(100) MgCu<sub>2</sub>GeSe<sub>4</sub> surface (space group I-42m, #121), d<sub>slab</sub> = 14.3 Å; HSE06 hybrid DFT; calculated energy band gap: 1.45 eV
La<sub>3</sub>Pt<sub>8</sub>Ni (space group R-3m, #166), Zr atom occupying a La lattice site (20-fold site), 1-in-12 replacement; r2SCAN meta-GGA; average DOS within approximately ±0.4 eV of the Fermi level: 0.635 states/eV per atom
Nb<sub>3</sub>W<sub>3</sub>PtAl (space group R3, #146); HSE06 hybrid DFT; average DOS within approximately ±0.4 eV of the Fermi level: 0.773 states/eV per atom
(11-20) RuPt surface (space group R-3m, #166), d<sub>slab</sub> = 6.8 Å; PET-OMat-S (machine-learned potential); surface energy: 2.34 J/m2